DFT results

We ran r2SCAN+rVV10 with HSE06 band edges on a film of Im-3m W(110) on P63mc AlN(11-20) (remark: this method failed a lab check: a barrier's change between two metals on one substrate) and found that its ΦBn is 2.50 eV and its ΦBp is 3.14 eV.
We ran r2SCAN+rVV10 with HSE06 band edges on the monolayer PtTe2/1T-TaS2 interface (remark: this method failed a lab check: a barrier's change between two contacts, against spectra) and found that its ΦBn is 0.851 eV and its ΦBp is -0.200 eV.
We ran r2SCAN with hybrid band edges on amorphous TiN0.52O1.22/4H-SiC (remark: a learned potential made the glass; this method failed a lab check: barrier for electrons) and found that its electron barrier height is -0.829 eV.
We ran r2SCAN+rVV10 with HSE06 band edges on a film of R-3m Ti5Al2C3(0001) on P63/mmc BN(0001) (remark: this method failed a lab check: a barrier's change between two metals on one substrate) and found that its ΦBn is 1.83 eV and its ΦBp is 3.68 eV.
When a film of I4/mcm Nb5Si3(110) on Fm-3m LiI(110) is calculated with r2SCAN+rVV10 with HSE06 band edges (remark: this method failed a lab check: a barrier's change between two metals on one substrate), the ΦBn is 1.49 eV and the ΦBp is 3.47 eV.
When a film of I4/m Ti5Te4(100) on R-3m Ba3As2O8(0001) is calculated with r2SCAN+rVV10 with HSE06 band edges (remark: this method failed a lab check: a barrier's change between two metals on one substrate), the ΦBn is 3.76 eV and the ΦBp is 2.51 eV.
We ran r2SCAN with HSE06 band edges on the Zn/Si(110) interface and found that its ΦBn is 0.609 eV and its ΦBp is 0.510 eV. Experimentally, Zn on Si has a Schottky barrier for electrons of 0.75 eV ((111) face, n-type, polycrystalline contact, C-V) and a Schottky barrier for holes of 0.5 eV (p-type).
When a film of Fm-3m Ir2P(111) on Cmcm BaCu4S3(010) is calculated with r2SCAN+rVV10 with HSE06 band edges (remark: this method failed a lab check: a barrier's change between two metals on one substrate), the ΦBn is 0.171 eV and the ΦBp is 0.695 eV.
When a film of I4/m Ti5Se4(100) on F-43m ZnSe(110) is calculated with r2SCAN+rVV10 with HSE06 band edges (remark: this method failed a lab check: a barrier's change between two metals on one substrate), the ΦBn is 0.446 eV and the ΦBp is 1.90 eV.
We ran r2SCAN+rVV10 with HSE06 band edges on a film of Fm-3m VN(100) on Fm-3m Mg2Si(110) (remark: this method failed a lab check: a barrier's change between two metals on one substrate) and found that its ΦBn is 0.135 eV and its ΦBp is 0.403 eV.
When the NiAl/InAs(100) interface is calculated with r2SCAN with HSE06 band edges (remark: this method failed a lab check: a barrier's change between two contacts on one III–V crystal; this method failed a lab check: a barrier's change between two nitrides or other such compounds on Si or Ge), the ΦBn is -0.347 eV and the ΦBp is 0.597 eV.
We ran r2SCAN+rVV10 with HSE06 band edges on a film of TiN(001) on Mg2SiO4(100) and found that its ΦBn is 2.08 eV.
We ran r2SCAN+rVV10 with HSE06 band edges on a film of R32 Ni3Se2(10-11) on P42/mnm SnO2(100), fit 2 (remark: this method failed a lab check: a barrier's change between two metals on one substrate) and found that its ΦBn is -0.208 eV and its ΦBp is 3.06 eV.
When monolayer SnSe on TiC(100) is calculated with r2SCAN+rVV10 with HSE06 band edges (remark: this method failed a lab check: a barrier's change between two contacts, against spectra), the ΦBn is 0.909 eV and the ΦBp is 0.637 eV.
When Fm-3m Au(111) on R-3 CrBr3(0001) is calculated with r2SCAN+rVV10 with HSE06 band edges (remark: this method failed a lab check: a barrier's change between two metals on one substrate), the ΦBn is 0.599 eV and the ΦBp is 2.40 eV.
We ran r2SCAN with HSE06 band edges on the Lu/BAs(001) interface (remark: this method failed a lab check: a barrier's change between two contacts on one III–V crystal; this method failed a lab check: a barrier's change between two nitrides or other such compounds on Si or Ge) and found that its ΦBn is 0.937 eV and its ΦBp is 0.824 eV.
When a film of Rh(001) on CuAlO2(01−12) is calculated with r2SCAN+rVV10 with HSE06 band edges, the ΦBn is 2.09 eV.
When a film of Im-3m W(100) on Fm-3m MgO(100) is calculated with r2SCAN+rVV10 with HSE06 band edges (remark: this method failed a lab check: a barrier's change between two metals on one substrate), the ΦBn is 2.37 eV and the ΦBp is 4.32 eV.
When a film of Pmmn Ag3Sn(100) on Fm-3m Li2S(111) is calculated with r2SCAN+rVV10 with HSE06 band edges (remark: this method failed a lab check: a barrier's change between two metals on one substrate), the ΦBn is 2.48 eV and the ΦBp is 1.84 eV.
We ran r2SCAN+rVV10 with HSE06 band edges on I4/mcm TiSb2(110) on Fm-3m MgO(100) (remark: this method failed a lab check: a barrier's change between two metals on one substrate) and found that its ΦBn is 4.48 eV and its ΦBp is 2.22 eV.
When a film of Fm-3m Pb(111) on Pmc21 AlGaN2(010) [wurtzite (10-10)] is calculated with r2SCAN+rVV10 with HSE06 band edges (remark: this method failed a lab check: a barrier's change between two metals on one substrate), the ΦBn is 1.98 eV and the ΦBp is 2.41 eV.
When a film of Fm-3m Pd(100) on Pmc21 AlGaN2(010) [wurtzite (10-10)] is calculated with r2SCAN+rVV10 with HSE06 band edges (remark: this method failed a lab check: a barrier's change between two metals on one substrate), the ΦBn is 2.57 eV and the ΦBp is 1.82 eV.
We ran r2SCAN+rVV10 with HSE06 band edges on a film of P-3m1 TiTe2(0001) on P-3m1 BaMg2Sb2(0001) (remark: this method failed a lab check: a barrier's change between two metals on one substrate) and found that its ΦBn is 1.26 eV and its ΦBp is -0.0942 eV.
We ran r2SCAN with hybrid band edges on amorphous Al0.5La0.5O0.91N0.39 on 4H-SiC (remark: a learned potential made the glass; this method failed a lab check: barrier for electrons) and found that its electron barrier height is 0.437 eV.
When a film of Fm-3m Au(111) on Fm-3m CdF2(111) is calculated with r2SCAN+rVV10 with HSE06 band edges (remark: this method failed a lab check: a barrier's change between two metals on one substrate), the ΦBn is 1.18 eV and the ΦBp is 4.05 eV.
We ran r2SCAN+rVV10 with HSE06 band edges on a film of Pm-3n Nb3Te(100) on P4/nmm WO3(001) (remark: this method failed a lab check: a barrier's change between two metals on one substrate) and found that its ΦBn is -0.886 eV and its ΦBp is 2.55 eV.
We ran r2SCAN+rVV10 with HSE06 band edges on P63/mmc Ti3Al(10-10) on F-43m BAs(110) (remark: this method failed a lab check: a barrier's change between two metals on one substrate) and found that its ΦBn is 0.875 eV and its ΦBp is 0.879 eV.
We ran r2SCAN with HSE06 band edges on the Ir/SiGe(110) interface and found that its ΦBn is 0.764 eV and its ΦBp is 0.270 eV.
When a film of Fm-3m Ag(110) on Pm-3m CsBr(110) is calculated with r2SCAN+rVV10 with HSE06 band edges (remark: this method failed a lab check: a barrier's change between two metals on one substrate), the ΦBn is 2.37 eV and the ΦBp is 3.20 eV.
When a film of Pm-3m BaMoO3(110) on Fm-3m Li3Sb(110) is calculated with r2SCAN+rVV10 with HSE06 band edges (remark: this method failed a lab check: a barrier's change between two metals on one substrate), the ΦBn is 0.881 eV and the ΦBp is 0.147 eV.
We ran r2SCAN+rVV10 with HSE06 band edges on a film of Pm-3m PrCd(110) on P63/mmc K3Sb(10-10) (remark: this method failed a lab check: a barrier's change between two metals on one substrate; 4f levels left out) and found that its ΦBn is -0.192 eV and its ΦBp is 1.06 eV.
When a film of Fm-3m TiN(100) on Fd-3m ZnGa2O4(100) is calculated with r2SCAN+rVV10 with HSE06 band edges (remark: this method failed a lab check: a barrier's change between two metals on one substrate), the ΦBn is 0.251 eV and the ΦBp is 4.17 eV.